We ran PET-OMAD-S (machine-learned potential) on Ge7Mo4Si in Pm (+1% equibiaxial strain in (001)) and found that its volume per atom is 15.5 Å^3/atom.